Computed values

Hf2W [I4/mmm, tetragonal] by r²SCAN+SOC → calculated Eg 0.0 eV
NbRuCo2 [P4/mmm, tetragonal], +4.5% shear strain between [001] and [110] by PBEsol → calculated Eg 0.0 eV
TlGaSSe [C2/m, monoclinic], -3% uniaxial strain along [100] by optB86b-vdW → calculated Eg 0.2 eV
Al3P2As [I-4m2, tetragonal], +1% biaxial strain in the (110) plane, other dimensions held by LDA → calculated Eg 1.3 eV
B5N4P [I-4] by HSE12s → calculated Eg 4.3 eV
Ca2CuN2 [C2/m, monoclinic] by HSE06 → calculated Eg 1.2 eV
CaGa2SiN4 [I-42m, tetragonal], at 6 GPa by HSE06 → calculated Eg 3.3 eV
Ti2TaMoNb2C6 [C2, monoclinic], -1% biaxial strain in the (001) plane by HSE06 → calculated Eg 0.0 eV
SiS2 [P42/nmc], on the lattice of GeS2 by PBEsol+D3 → calculated Eg 1.4 eV
Rb2KTcO4 [I-4] by r²SCAN0 → calculated Eg 3.2 eV
TiZrSn2P2 [P4mm] by PBEsol+DMFT → calculated Eg 0.0 eV
Lu2ZrN3 [P-3m1, trigonal] by HSE06 → calculated Eg 0.0 eV
Zr2Cu2Ag2InAl [P-4m2, tetragonal], on the lattice of Zr2Pd2Ag2InAl by HSE12s+SOC → calculated Eg 0.0 eV
YScCuAg [P4mm], on the lattice of YScAuAg by HSE06 → calculated Eg 0.0 eV
Sn2PtSe6 [P-31m, trigonal], +0.75% biaxial strain in the (0001) plane by GLLB-SC → calculated Eg 1.3 eV
TiMo3CN3 [P3m1, trigonal] by r²SCAN+SOC → calculated Eg 0.0 eV